Computed values

1. ordered Na0.5Li0.5S (space group P3m1, No. 156), +1% (0001) biaxial strain: PET-OMat-S (machine-learned potential) V/N 20.0 Å^3/atom